Simulation summary

At the PET-OMAD-S (machine-learned potential) level, Ba8SiGeBr8 in P-1, no. 2 shows a formation energy of -1.71 eV/atom.
According to HSE06, Zn2AgCuRb2S4 in C2/m, no. 12 has a formation energy of -0.87 eV/atom.
At the r²SCAN+rVV10 level, eta-carbide-type Ni2Ti4O shows a formation energy of -1.18 eV/atom.
At the PBEsol level, Al4GaFe15 in P4/mmm, no. 123 shows a formation energy of -0.17 eV/atom.
According to PBEsol, Zr3HfN4O2 in Amm2, no. 38 (remark: doubtful: it relaxed to a cell whose proportions differ from the given one's by over 8%) has a formation energy of -2.26 eV/atom.
At the PBEsol level, Al4P3N in Pm-3m, no. 221 shows a formation energy of -0.24 eV/atom.
According to HSE06, Y5P4S in I4/m (remark: doubtful: it includes the strain energy of another functional's geometry) has a formation energy of -2.00 eV/atom.
According to HSE06, Sn3In3Ir4 in P2/m, no. 10 has a formation energy of -0.30 eV/atom.
At the PET-OMat-S (machine-learned potential) level, Pd4Co7Fe in P3m1, no. 156 shows a formation energy of 0.07 eV/atom.
According to r2SCAN, RhGaSb in F-43m has a formation energy of -0.45 eV/atom.
At the LDA level, AlGa2N2As in P3m1, no. 156 (remark: doubtful: it includes the strain energy of another functional's geometry) shows a formation energy of -0.52 eV/atom.
According to rVV10, WMoTa2S8 in Pmm2, no. 25 has a formation energy of -1.03 eV/atom.
At the SevenNet-0 (machine-learned potential) level, Pt5Fe in P-62m, no. 189 shows a formation energy of -0.05 eV/atom.
According to LDA, IrRuCaSi2 in I-4m2, no. 119 (remark: doubtful: it includes the strain energy of another functional's geometry) has a formation energy of -0.86 eV/atom.
At the MACE-MPA-0 (machine-learned potential) level, Sn3Ga2Y4Ge in Cm, no. 8 shows a formation energy of -0.64 eV/atom.
At the r2SCAN level, RuCuAl3 in I4mm shows a formation energy of -0.48 eV/atom.